First-principles data

According to r²SCAN+rVV10, the reaction [C5H13O2Si]* + HfCl4 → Cl* + [C5H13O2Si]HfCl3* at a full inhibitor layer of trimethoxy(propyl)silane (bound by Si(nPr)(OMe)3 + H* → SiC5H13O2* + CH4O; 2.3 per nm²), less one molecule per cell, on hydroxylated monoclinic ZrO2 (-111) surface with a bridging OH density of 4.5 nm⁻² (1.33 nm² cell) (remark: not checked against measurements; other bonds change too) has an adsorbed-product state energy with respect to the isolated reactants of -1.21 eV.
According to LAK on r²SCAN geometries, 3C-SiC (F-43m) at a substitutional Te doping level of 4.5×10²⁰/cm³ (0.926% of Si sites) (periodic array of neutral dopants, at the undoped r2SCAN lattice, no spin-orbit coupling) (remark: the same calculation in HSE06 missed its lab check) has a calculated dopant-induced band-gap change ΔE_g between host-derived band edges of -0.094 eV.
At the r²SCAN+rVV10 level, the reaction Si-N + HCl → Si-Cl + H-N of one molecule with one Si-N bond in Si36N22C28H54 model of a-SiCN:H at 39 at% H (mean over 3 typical bonds) (remark: barely checked against measurements; the glass is a bond-switching model; probably about 0.2 eV too low, to judge by coupled cluster on molecules; many such bonds gave no path; at some sites a higher saddle may lie on the way) shows a TS energy (relative to the isolated molecule and bare glass) of 0.62 eV.
At the harmonic transition-state theory on rev-vdW-DF2 level, the hydrogenation of hfac* by NH3* to hfacH* and NH2* on Cu(111) (Hhfac: hexafluoroacetylacetone (enol), hfac: hexafluoroacetylacetonate) (remark: this method missed its lab check on barriers) shows a log10 of the site-normalized backward rate constant in s⁻¹ at unit coverages, 300 °C of 11.9.